Relaxed structures from a DFT study of these cases:
- an O vacancy with added 2 H near the interface of Al2O3 on GaN(0001)
- an O vacancy near the interface of Al2O3 on GaN(0001)

They can include metastable forms and reference structures, such as a clean host or a free molecule. Learned potentials proposed many of the starting structures, and made any amorphous part.

A periodic cell (Al52Ga75H6N75O78, charge +1, net moment 1 μB), relaxed in r2SCAN:
286
Lattice="11.4785 0 0 -0.4415 11.47 0 -0.3313 -0.3754 23.6772" pbc="T T T"
N 7.852 5.496 0.035
N 0.79 10.081 0.026
N 8.734 2.455 0.105
N 2.522 4.008 0.078
N 10.943 4.787 0.132
N 6.953 8.551 0.148
N 6.533 0.171 0.225
N 0.331 1.688 0.184
N 4.74 6.264 0.162
N 3.893 9.358 0.192
N 1.676 7.06 0.251
N 10.035 7.831 0.299
N 9.15 10.883 0.291
Ga 5.154 1.483 0.671
Ga 2.152 2.197 0.699
Ga 7.35 3.736 0.675
Ga 2.536 10.627 0.745
Ga 8.294 0.732 0.85
Ga 10.467 3.007 0.77
Ga 4.307 4.469 0.754
Ga 1.217 5.243 0.805
Ga 9.565 6.003 0.812
Ga 6.546 6.748 0.774
Ga 3.472 7.566 0.825
Ga 0.335 8.355 0.836
Ga 5.662 9.829 0.825
Ga 10.964 11.337 0.794
Ga 8.674 9.081 0.892
N 5.182 1.451 2.657
N 2.11 2.211 2.666
N 10.498 2.979 2.717
N 7.391 3.736 2.671
N 4.305 4.497 2.711
N 1.224 5.27 2.743
N 6.525 6.792 2.73
N 2.537 10.63 2.704
N 10.953 11.382 2.733
N 8.283 0.7 2.773
N 9.606 6.02 2.756
N 3.434 7.566 2.756
N 0.351 8.336 2.767
N 8.718 9.095 2.808
N 5.645 9.861 2.757
Ga 3.428 0.946 3.336
Ga 5.636 3.224 3.333
Ga 6.503 0.193 3.361
Ga 0.351 1.707 3.353
Ga 8.723 2.494 3.366
Ga 2.546 3.985 3.36
Ga 10.939 4.756 3.385
Ga 7.835 5.505 3.363
Ga 4.759 6.278 3.363
Ga 1.669 7.05 3.395
Ga 10.055 7.809 3.39
Ga 6.951 8.573 3.403
Ga 3.866 9.362 3.366
Ga 0.792 10.119 3.397
Ga 9.176 10.892 3.387
N 6.516 0.193 5.31
N 3.423 0.953 5.294
N 0.348 1.712 5.309
N 8.74 2.486 5.322
N 5.64 3.239 5.295
N 2.541 3.999 5.318
N 10.944 4.761 5.337
N 7.847 5.528 5.314
N 4.759 6.3 5.317
N 1.665 7.052 5.341
N 10.062 7.817 5.338
N 6.965 8.595 5.343
N 3.866 9.365 5.314
N 0.784 10.119 5.339
N 9.183 10.893 5.331
Ga 8.291 0.695 5.944
Ga 5.185 1.46 5.939
Ga 7.405 3.75 5.947
Ga 4.311 4.513 5.934
Ga 5.634 9.877 5.945
Ga 11.388 -0.065 5.97
Ga 2.104 2.22 5.968
Ga 10.509 2.98 5.976
Ga 1.224 5.272 5.987
Ga 9.612 6.032 5.963
Ga 6.53 6.806 5.953
Ga 3.432 7.578 5.952
Ga 0.346 8.332 5.979
Ga 8.745 9.105 5.96
Ga 2.549 10.643 5.955
N -0.079 -0.062 7.92
N 8.3 0.689 7.896
N 5.179 1.467 7.89
N 2.099 2.23 7.933
N 10.519 2.978 7.941
N 7.411 3.757 7.9
N 4.308 4.53 7.887
N 9.613 6.03 7.915
N 6.545 6.83 7.902
N 3.43 7.59 7.904
N 0.353 8.332 7.931
N 8.767 9.112 7.91
N 5.636 9.89 7.892
N 2.547 10.653 7.901
N 1.218 5.279 7.958
Ga 6.524 0.209 8.514
Ga 8.737 2.47 8.524
Ga 5.635 3.251 8.491
Ga 4.772 6.322 8.496
Ga 6.985 8.636 8.505
Ga 3.867 9.383 8.525
Ga 3.419 0.956 8.559
Ga 0.351 1.695 8.61
Ga 2.56 4.007 8.563
Ga 10.918 4.771 8.59
Ga 7.849 5.542 8.553
Ga 1.677 7.071 8.579
Ga 10.067 7.806 8.562
Ga 0.793 10.121 8.559
Ga 9.199 10.9 8.553
N 5.63 3.265 10.435
N 4.796 6.345 10.433
N 7.001 8.698 10.447
N 6.514 0.251 10.46
N 3.407 0.97 10.526
N 8.735 2.473 10.465
N 2.589 4.013 10.543
N 7.819 5.543 10.523
N 10.057 7.773 10.508
N 3.862 9.405 10.475
N 0.808 10.114 10.498
N 9.227 10.914 10.509
N 0.351 1.679 10.613
N 10.895 4.769 10.578
N 1.706 7.055 10.56
Ga 7.393 3.735 11.048
Ga 4.378 4.577 11.05
Ga 5.182 1.51 11.061
Ga 10.467 2.951 11.117
Ga 1.224 5.272 11.105
Ga 6.541 6.899 11.057
Ga 3.485 7.618 11.08
Ga 8.8 9.135 11.068
Ga 5.64 9.946 11.05
Ga -0.058 -0.149 11.249
Ga 8.292 0.688 11.153
Ga 2.116 2.244 11.208
Ga 0.347 8.332 11.239
Ga 2.53 10.644 11.158
Ga 9.551 6.043 11.253
H 8.305 0.631 12.691
O 6.662 7.462 12.823
O 7.284 3.313 12.867
O 4.812 4.692 12.917
O 1.103 5.019 12.94
O 3.956 7.557 12.885
O 9.151 9.012 12.928
O 5.325 10.1 12.894
O 4.975 1.64 12.957
O 1.828 2.421 13.088
O 10.354 2.931 13.06
O 9.044 6.146 13.115
O -0.247 10.833 13.092
O 2.576 10.909 13.052
Al 4.678 -0.097 13.677
Al 5.61 3.202 13.745
Al 8.225 7.712 13.67
Al 0.431 3.552 13.783
H 0.444 7.602 13.791
Al 5.388 8.455 13.752
Al 8.697 2.849 13.861
Al 4.179 6.078 13.859
Al 10.54 9.42 14.078
Al 1.606 -0.223 14.27
Al 0.931 6.174 14.328
Al 2.735 2.455 14.633
H 3.253 9.009 14.581
O 8.629 1.303 14.769
O 11.065 5.002 14.803
O 2.675 6.034 14.774
Al 9.298 5.685 14.877
O 6.957 8.716 14.864
O 4.138 3.482 14.996
O 5.173 6.928 15.009
O 4.068 9.384 14.954
O 5.562 0.347 15.12
O 9.573 7.6 15.092
O 0.413 0.815 15.217
O 3.058 0.784 15.185
O 6.61 2.919 15.25
O 8.873 3.984 15.156
O 0.729 9.697 15.174
O 9.446 10.288 15.27
Al 10.133 0.552 15.402
O 1.293 3.18 15.416
Al 7.025 1.152 15.658
O 7.533 5.935 15.717
Al 7.954 9.681 15.989
Al 6.533 7.349 16.121
Al 7.43 4.195 16.3
O 0.818 6.371 16.413
Al 4.488 0.824 16.528
Al 2.54 6.436 16.483
Al -0.178 4.957 16.588
O 7.281 11.125 16.64
Al 0.594 1.97 16.701
Al 4.355 3.9 16.732
Al 4.041 9.147 16.748
O 2.554 8.185 16.8
Al 0.971 9.142 16.839
O 10.293 1.461 16.881
O 9.79 5.813 16.981
Al 9.595 7.583 16.98
O 7.963 8.286 17.088
O 6.123 1.44 17.262
O 3.777 2.335 17.304
O 5.317 8.046 17.341
O 5.911 4.486 17.378
O 3.242 5.157 17.439
O 10.797 8.826 17.397
O 3.96 10.744 17.476
O -0.014 3.538 17.575
O 8.504 3.822 17.774
O 1.494 1.362 18.128
Al 9.54 2.463 18.091
Al 7.131 0.394 18.151
O 1.546 9.846 18.433
Al 9.049 5.36 18.704
O 8.478 1.208 18.828
Al 3.301 2.313 19.014
O 9.677 7.234 19.002
Al 5.07 7.664 19.075
Al 10.25 9.265 19.09
Al 1.518 -0.044 19.209
Al 5.88 4.63 19.214
O 1.624 6.626 19.334
O 8.668 10.11 19.323
O 5.89 10.781 19.278
O -0.643 10.986 19.277
Al 0.294 3.469 19.44
O 2.118 3.66 19.37
Al 2.913 5.302 19.374
O 4.632 6.005 19.412
O 3.725 8.798 19.362
Al 4.083 10.643 19.395
O 10.571 2.175 19.541
O 10.68 4.959 19.477
O 3.387 0.587 19.608
Al 1.92 8.432 19.619
Al 9.864 0.475 19.696
O 4.797 3.264 19.677
O 7.523 5.207 19.703
Al -0.232 6.664 19.838
O 6.499 8.083 19.929
Al 7.113 9.674 19.87
O 0.106 8.493 20.062
O 1.568 -0.305 21.124
O 6.724 2.075 21.336
O 0.522 3.635 21.331
O 3.016 5.157 21.29
O 3.954 10.593 21.323
O 9.321 0.609 21.422
O 2.033 8.614 21.441
O 3.384 2.282 21.537
O 5.789 4.769 21.52
Al 5.235 2.93 21.572
O 8.95 3.852 21.58
O 10.777 6.324 21.572
O 7.242 9.746 21.634
Al 3.146 0.447 21.682
Al 7.59 5.126 21.661
O 8.012 6.915 21.724
O 4.817 7.64 21.722
O 10.019 9.252 21.733
Al 0.465 9.571 21.762
Al 8.34 2.122 21.897
Al 2.225 3.649 21.873
Al 10.588 4.522 21.938
Al 6.623 8.062 21.896
Al 4.462 5.894 21.983
Al 3.642 8.983 22.027
Al 9.612 7.524 22.158
Al 8.76 10.465 22.158
H -0.025 1.294 22.84
H 6.24 -0.232 22.881
H 1.343 6.711 22.908
N 3.084 0.509 23.644
N 5.252 2.865 23.641

A periodic cell (Al52Ga75H6N75O78, charge +1, net moment 1 μB), relaxed in r2SCAN:
286
Lattice="11.4785 0 0 -0.4415 11.47 0 -0.3313 -0.3754 23.6772" pbc="T T T"
N 7.859 5.502 0.042
N 0.794 10.087 0.035
N 8.74 2.46 0.112
N 2.526 4.013 0.068
N 10.949 4.79 0.14
N 6.537 0.176 0.229
N 0.335 1.692 0.19
N 4.745 6.27 0.17
N 6.96 8.558 0.153
N 3.898 9.364 0.193
N 1.68 7.065 0.256
N 10.041 7.836 0.303
N 9.156 10.891 0.294
Ga 5.158 1.487 0.672
Ga 2.157 2.203 0.697
Ga 7.355 3.742 0.68
Ga 2.542 10.632 0.746
Ga 10.473 3.01 0.777
Ga 4.31 4.472 0.751
Ga 1.226 5.246 0.805
Ga 9.571 6.008 0.816
Ga 6.552 6.754 0.777
Ga 3.477 7.574 0.827
Ga 0.34 8.359 0.84
Ga 5.665 9.832 0.826
Ga 10.969 11.342 0.8
Ga 8.297 0.736 0.853
Ga 8.679 9.087 0.895
N 5.185 1.451 2.66
N 2.112 2.212 2.667
N 10.501 2.979 2.724
N 7.395 3.737 2.676
N 4.307 4.497 2.711
N 1.228 5.27 2.746
N 6.529 6.793 2.734
N 2.54 10.63 2.708
N 10.955 11.383 2.741
N 8.286 0.701 2.777
N 9.61 6.022 2.762
N 3.436 7.567 2.761
N 0.353 8.336 2.773
N 8.722 9.096 2.814
N 5.648 9.862 2.76
Ga 3.431 0.947 3.336
Ga 5.639 3.223 3.333
Ga 6.506 0.193 3.364
Ga 0.355 1.708 3.356
Ga 8.726 2.493 3.372
Ga 2.55 3.984 3.36
Ga 10.942 4.756 3.388
Ga 7.838 5.506 3.366
Ga 4.763 6.278 3.362
Ga 1.673 7.049 3.397
Ga 10.058 7.809 3.396
Ga 6.953 8.574 3.406
Ga 3.87 9.364 3.368
Ga 0.796 10.119 3.401
Ga 9.178 10.893 3.392
N 6.517 0.189 5.313
N 3.424 0.949 5.296
N 0.349 1.708 5.315
N 8.74 2.481 5.328
N 5.642 3.234 5.295
N 2.542 3.993 5.319
N 10.944 4.757 5.342
N 7.849 5.524 5.318
N 4.762 6.295 5.317
N 1.666 7.048 5.348
N 10.063 7.813 5.348
N 6.965 8.593 5.348
N 3.869 9.362 5.319
N 0.784 10.114 5.346
N 9.182 10.89 5.339
Ga 5.187 1.456 5.94
Ga 4.313 4.507 5.933
Ga 3.437 7.574 5.949
Ga 11.387 -0.069 5.972
Ga 8.287 0.691 5.953
Ga 2.106 2.213 5.972
Ga 10.509 2.975 5.979
Ga 7.405 3.746 5.952
Ga 1.226 5.263 5.986
Ga 9.612 6.026 5.967
Ga 6.531 6.802 5.955
Ga 0.347 8.327 5.983
Ga 8.742 9.102 5.964
Ga 5.635 9.877 5.955
Ga 2.551 10.64 5.956
N -0.083 -0.072 7.926
N 8.293 0.681 7.906
N 5.178 1.459 7.887
N 2.098 2.217 7.938
N 10.518 2.971 7.945
N 7.411 3.75 7.904
N 4.309 4.521 7.883
N 9.611 6.021 7.924
N 6.546 6.822 7.904
N 3.435 7.581 7.903
N 0.353 8.322 7.949
N 8.761 9.105 7.917
N 5.634 9.889 7.904
N 2.546 10.643 7.903
N 1.219 5.264 7.96
Ga 6.514 0.211 8.542
Ga 8.735 2.462 8.531
Ga 5.633 3.239 8.498
Ga 4.775 6.307 8.496
Ga 10.052 7.797 8.549
Ga 6.978 8.627 8.515
Ga 3.866 9.374 8.531
Ga 3.427 0.945 8.566
Ga 0.348 1.686 8.613
Ga 2.567 3.993 8.564
Ga 10.918 4.761 8.597
Ga 7.843 5.533 8.562
Ga 1.691 7.048 8.556
Ga 0.796 10.124 8.551
Ga 9.192 10.894 8.562
N 5.628 3.251 10.427
N 4.792 6.328 10.427
N 6.495 0.258 10.49
N 3.402 0.941 10.521
N 8.734 2.463 10.469
N 2.593 3.997 10.542
N 7.818 5.538 10.534
N 10.052 7.767 10.518
N 6.995 8.683 10.456
N 3.855 9.389 10.476
N 0.806 10.098 10.513
N 9.217 10.902 10.515
N 0.342 1.656 10.61
N 10.896 4.758 10.591
N 1.712 7.031 10.557
Ga 7.384 3.719 11.048
Ga 0.35 8.312 11.03
Ga 5.15 1.514 11.149
Ga 10.464 2.932 11.128
Ga 4.388 4.557 11.062
Ga 1.23 5.239 11.113
Ga 6.526 6.886 11.08
Ga 3.503 7.604 11.09
Ga 8.778 9.134 11.086
Ga 5.633 9.942 11.06
Ga 8.278 0.684 11.17
Ga 2.121 2.216 11.19
Ga 2.546 10.634 11.185
Ga -0.078 -0.163 11.268
Ga 9.544 6.022 11.266
H 8.331 0.613 12.705
O 6.629 7.428 12.846
H 0.427 8.024 12.804
O 7.292 3.309 12.861
O 4.852 4.73 12.91
O 3.945 7.53 12.885
O 9.131 8.998 12.939
O 5.339 10.056 12.88
O 4.795 1.837 12.951
O 1.808 2.358 13.044
O 1.12 4.983 12.954
O 10.357 2.917 13.069
O 9.077 6.167 13.136
O -0.285 10.758 13.094
O 2.533 10.83 13.072
H 0.59 7.556 13.645
Al 5.598 3.231 13.748
Al 8.184 7.704 13.681
Al 0.464 3.473 13.785
Al 5.327 8.457 13.813
Al 8.692 2.872 13.873
Al 4.217 6.08 13.86
Al 4.15 10.97 13.929
Al 10.427 9.441 14.177
Al 1.126 11.179 14.28
Al 1.02 6.038 14.405
Al 2.838 2.365 14.517
O 8.608 1.331 14.783
O -0.376 4.96 14.838
O 2.738 5.981 14.795
Al 9.348 5.703 14.893
O 6.998 8.684 14.863
O 4.145 3.483 15.002
O 5.172 6.915 15.05
O 4.251 9.465 14.97
O 5.514 0.49 15.065
O 9.679 7.665 15.08
O 3.025 0.701 15.206
O 0.39 0.777 15.212
O 6.627 2.978 15.246
O 8.886 4.016 15.152
O 0.64 9.626 15.168
O 9.38 10.341 15.322
Al 10.111 0.599 15.421
O 1.377 3.106 15.353
Al 6.99 1.203 15.646
O 7.581 5.986 15.709
Al 7.897 9.704 16.01
Al 6.536 7.361 16.139
Al 7.439 4.239 16.287
O 0.873 6.396 16.35
Al 4.471 0.846 16.534
Al 2.613 6.481 16.483
Al -0.145 5 16.629
O 7.196 11.138 16.63
Al 0.646 1.989 16.673
Al 4.345 3.911 16.726
Al 4.082 9.187 16.66
O 2.589 8.217 16.804
Al 0.993 9.136 16.842
O 10.309 1.558 16.856
O 9.823 5.856 16.965
Al 9.613 7.624 16.98
O 7.979 8.306 17.096
O 6.109 1.491 17.261
O 3.766 2.351 17.318
O 5.911 4.524 17.364
O 5.327 8.068 17.351
O 10.821 8.836 17.428
O 3.244 5.176 17.456
O 3.972 10.76 17.482
O 0.116 3.581 17.561
O 8.52 3.868 17.764
Al 7.091 0.417 18.145
O 1.487 1.362 18.128
Al 9.503 2.476 18.09
O 1.553 9.855 18.442
Al 9.057 5.394 18.711
O 8.47 1.202 18.802
Al 3.33 2.328 19.035
O 9.676 7.24 19.012
Al 5.07 7.688 19.075
Al 10.257 9.283 19.109
Al 1.523 -0.033 19.209
Al 5.887 4.654 19.201
O 1.623 6.639 19.329
O 8.671 10.123 19.331
O 5.886 10.805 19.293
O -0.642 11.004 19.288
Al 0.312 3.475 19.421
O 2.144 3.664 19.41
O 10.699 4.975 19.446
Al 2.921 5.319 19.378
O 4.641 6.023 19.421
O 3.727 8.806 19.407
Al 4.076 10.646 19.387
O 10.554 2.205 19.517
O 3.389 0.598 19.616
Al 1.925 8.444 19.628
Al 9.861 0.492 19.69
O 4.825 3.278 19.679
O 7.529 5.22 19.707
Al -0.225 6.674 19.843
O 6.499 8.104 19.936
Al 7.11 9.698 19.877
O 0.108 8.501 20.076
O 1.572 -0.297 21.13
O 6.735 2.083 21.34
O 0.519 3.637 21.325
O 3.018 5.179 21.296
O 3.957 10.606 21.331
O 9.327 0.625 21.419
O 3.402 2.293 21.537
O 5.796 4.78 21.535
O 2.031 8.618 21.455
Al 5.249 2.943 21.576
O 8.956 3.862 21.583
O 10.774 6.322 21.572
O 7.246 9.761 21.642
Al 3.155 0.456 21.682
Al 7.594 5.136 21.664
O 8.015 6.924 21.729
O 4.827 7.649 21.738
O 10.021 9.26 21.738
Al 0.471 9.58 21.771
Al 8.348 2.133 21.905
Al 2.23 3.658 21.853
Al 10.594 4.522 21.947
Al 6.628 8.075 21.897
Al 4.47 5.906 21.989
Al 3.648 8.992 22.021
Al 9.617 7.53 22.16
Al 8.766 10.478 22.158
H -0.023 1.297 22.846
H 6.244 -0.229 22.885
H 1.35 6.718 22.913
N 3.088 0.516 23.647
N 5.26 2.869 23.647

A periodic cell (Al52Ga75H6N75O78, charge +2), relaxed in r2SCAN:
286
Lattice="11.4785 0 0 -0.4415 11.47 0 -0.3313 -0.3754 23.6772" pbc="T T T"
N 7.861 5.505 0.043
N 0.794 10.091 0.038
N 8.74 2.464 0.114
N 2.525 4.017 0.063
N 10.95 4.793 0.149
N 6.536 0.179 0.229
N 0.333 1.696 0.192
N 4.745 6.275 0.171
N 6.96 8.562 0.154
N 3.897 9.367 0.197
N 1.679 7.068 0.259
N 10.043 7.839 0.3
N 9.158 10.895 0.294
Ga 5.159 1.491 0.671
Ga 2.155 2.208 0.694
Ga 7.355 3.746 0.681
Ga 4.309 4.476 0.748
Ga 2.541 10.637 0.748
Ga 10.471 3.011 0.78
Ga 1.228 5.249 0.807
Ga 9.57 6.014 0.819
Ga 6.552 6.758 0.776
Ga 3.475 7.576 0.828
Ga 0.34 8.363 0.842
Ga 5.665 9.836 0.826
Ga 10.969 11.346 0.803
Ga 8.296 0.739 0.851
Ga 8.68 9.09 0.893
N 5.18 1.454 2.66
N 2.107 2.216 2.666
N 10.495 2.982 2.728
N 7.39 3.74 2.678
N 4.302 4.499 2.71
N 1.224 5.273 2.75
N 6.524 6.795 2.735
N 2.535 10.633 2.712
N 10.951 11.385 2.745
N 8.281 0.704 2.777
N 9.605 6.026 2.766
N 3.431 7.569 2.765
N 0.348 8.338 2.778
N 8.717 9.098 2.815
N 5.644 9.865 2.761
Ga 3.426 0.952 3.332
Ga 5.634 3.226 3.33
Ga 6.5 0.195 3.361
Ga 0.351 1.712 3.353
Ga 8.719 2.495 3.371
Ga 2.546 3.986 3.357
Ga 10.937 4.758 3.384
Ga 7.832 5.508 3.364
Ga 4.758 6.279 3.359
Ga 1.667 7.052 3.398
Ga 10.053 7.813 3.397
Ga 6.947 8.576 3.403
Ga 3.866 9.366 3.365
Ga 0.79 10.12 3.401
Ga 9.17 10.896 3.388
N 6.507 0.191 5.313
N 3.415 0.952 5.294
N 0.339 1.711 5.314
N 8.729 2.482 5.331
N 5.632 3.236 5.295
N 2.534 3.994 5.321
N 10.935 4.759 5.342
N 7.838 5.526 5.32
N 4.754 6.295 5.318
N 6.953 8.594 5.349
N 3.863 9.363 5.319
N 9.168 10.892 5.337
N 1.656 7.05 5.358
N 10.054 7.815 5.359
N 0.774 10.113 5.354
Ga 5.179 1.458 5.935
Ga 7.393 3.747 5.95
Ga 4.306 4.508 5.929
Ga 3.433 7.575 5.941
Ga 2.548 10.643 5.942
Ga 11.371 -0.065 5.957
Ga 8.273 0.693 5.952
Ga 2.096 2.214 5.966
Ga 10.496 2.976 5.972
Ga 1.216 5.26 5.978
Ga 9.6 6.022 5.96
Ga 6.522 6.804 5.953
Ga 0.337 8.328 5.984
Ga 8.727 9.107 5.956
Ga 5.627 9.882 5.953
N -0.106 -0.068 7.913
N 8.274 0.68 7.911
N 5.167 1.461 7.886
N 2.084 2.215 7.937
N 10.501 2.974 7.943
N 7.394 3.75 7.907
N 4.297 4.521 7.885
N 9.594 6.014 7.925
N 6.534 6.825 7.908
N 3.428 7.581 7.903
N 8.738 9.108 7.916
N 5.621 9.895 7.908
N 2.542 10.646 7.893
N 1.205 5.259 7.963
N 0.338 8.321 7.987
Ga 8.718 2.462 8.526
Ga 5.618 3.237 8.498
Ga 4.767 6.305 8.495
Ga 1.699 7.029 8.528
Ga 10.006 7.79 8.519
Ga 6.955 8.631 8.518
Ga 3.858 9.376 8.526
Ga 0.789 10.157 8.509
Ga 6.496 0.217 8.554
Ga 3.42 0.947 8.555
Ga 0.327 1.689 8.597
Ga 2.558 3.989 8.556
Ga 10.902 4.757 8.594
Ga 7.824 5.529 8.561
Ga 9.173 10.897 8.557
N 5.606 3.248 10.432
N 4.773 6.33 10.428
N 6.463 0.271 10.514
N 3.384 0.933 10.511
N 8.714 2.461 10.466
N 2.578 3.998 10.538
N 7.803 5.537 10.54
N 10.026 7.762 10.526
N 6.972 8.686 10.463
N 3.842 9.387 10.472
N 0.796 10.113 10.492
N 9.197 10.898 10.512
N 0.315 1.644 10.592
N 10.882 4.754 10.597
N 1.695 7.031 10.595
Ga 0.329 8.318 10.737
Ga 7.364 3.714 11.043
Ga 2.095 2.206 11.148
Ga 10.443 2.921 11.12
Ga 4.374 4.559 11.064
Ga 1.212 5.221 11.114
Ga 6.508 6.886 11.082
Ga 3.503 7.612 11.101
Ga 8.747 9.141 11.094
Ga 5.612 9.95 11.077
Ga 8.257 0.687 11.175
Ga 5.107 1.528 11.172
Ga 2.541 10.63 11.175
Ga -0.104 -0.17 11.264
Ga 9.527 6.006 11.275
H 8.334 0.598 12.708
O 7.267 3.275 12.852
O 4.878 4.757 12.901
O 6.612 7.421 12.851
O 3.934 7.544 12.898
O 9.108 8.986 12.938
O 5.305 10.064 12.896
O 4.648 1.94 12.972
O 1.783 2.304 12.992
O 1.123 4.956 12.965
O 10.344 2.891 13.062
O 9.086 6.168 13.145
O -0.287 10.68 13.075
O 2.512 10.788 13.056
H 0.911 7.473 13.383
Al 8.164 7.69 13.687
Al 5.595 3.264 13.76
Al 0.47 3.386 13.767
Al 5.326 8.471 13.829
Al 8.674 2.865 13.872
Al 4.258 6.095 13.857
H 1.022 7.923 14.003
Al 4.099 10.946 13.976
Al 10.369 9.436 14.201
Al 1.112 11.156 14.255
Al 2.944 2.323 14.379
Al 1.096 5.857 14.481
O 8.603 1.327 14.781
O 2.791 5.979 14.806
O -0.374 4.916 14.854
Al 9.359 5.7 14.903
O 6.999 8.693 14.861
O 5.513 0.509 15.038
O 4.159 3.501 15
O 4.242 9.456 14.999
O 8.874 4.022 15.136
O 5.184 6.932 15.06
O 9.717 7.694 15.068
O 0.647 9.575 15.146
O 3.054 0.66 15.15
O 0.391 0.756 15.181
O 6.634 2.983 15.241
O 1.443 3.071 15.286
O 9.368 10.36 15.342
Al 10.112 0.617 15.421
Al 6.987 1.205 15.643
O 7.59 6.004 15.691
Al 7.883 9.716 16.017
Al 6.543 7.37 16.15
Al 7.438 4.248 16.28
O 0.902 6.37 16.294
Al 4.476 0.854 16.533
Al 2.647 6.491 16.498
Al 0.695 2 16.639
O 7.173 11.142 16.629
Al 4.343 3.909 16.725
Al -0.153 5.006 16.657
Al 4.084 9.191 16.694
O 10.336 1.613 16.819
O 2.582 8.223 16.808
O 9.824 5.876 16.933
Al 0.998 9.159 16.857
Al 9.618 7.643 16.988
O 7.981 8.311 17.088
O 6.109 1.502 17.252
O 3.767 2.35 17.317
O 5.916 4.532 17.356
O 5.33 8.066 17.363
O 10.828 8.853 17.428
O 0.203 3.59 17.539
O 3.249 5.175 17.463
O 3.977 10.774 17.486
O 8.538 3.884 17.748
Al 7.085 0.428 18.146
O 1.493 1.334 18.088
Al 9.504 2.478 18.074
O 1.56 9.863 18.447
Al 9.057 5.403 18.71
O 8.482 1.203 18.777
Al 3.364 2.336 19.047
O 9.678 7.243 18.99
Al 5.076 7.692 19.092
Al 10.262 9.298 19.117
Al 1.529 -0.023 19.207
Al 5.895 4.661 19.199
O 1.631 6.644 19.314
O 8.673 10.131 19.324
O 5.888 10.819 19.299
O -0.637 11.014 19.292
Al 0.329 3.482 19.405
O 2.163 3.656 19.421
O 10.723 4.989 19.384
Al 2.928 5.321 19.384
O 4.647 6.026 19.422
O 3.73 8.814 19.397
Al 4.08 10.655 19.399
O 10.564 2.218 19.491
O 3.392 0.607 19.619
Al 1.93 8.448 19.632
Al 9.869 0.504 19.687
O 4.844 3.28 19.676
O 7.536 5.224 19.702
Al -0.22 6.678 19.833
O 6.509 8.116 19.938
Al 7.115 9.711 19.883
O 0.111 8.499 20.068
O 1.576 -0.291 21.13
O 6.741 2.087 21.338
O 0.517 3.653 21.311
O 3.021 5.188 21.295
O 3.957 10.609 21.333
O 9.334 0.634 21.413
O 3.413 2.3 21.537
O 5.801 4.786 21.535
O 2.033 8.622 21.454
Al 5.258 2.948 21.583
O 8.962 3.867 21.579
O 10.763 6.313 21.552
O 7.253 9.771 21.645
Al 3.157 0.463 21.686
Al 7.598 5.142 21.669
O 8.017 6.929 21.727
O 4.829 7.656 21.731
O 10.027 9.264 21.731
Al 2.232 3.663 21.845
Al 0.476 9.589 21.775
Al 8.352 2.139 21.908
Al 6.632 8.083 21.899
Al 10.597 4.521 21.962
Al 4.473 5.912 21.99
Al 3.648 8.996 22.027
Al 9.62 7.532 22.157
Al 8.774 10.486 22.158
H -0.027 1.298 22.848
H 6.244 -0.226 22.885
H 1.351 6.721 22.916
N 3.088 0.521 23.649
N 5.262 2.874 23.647
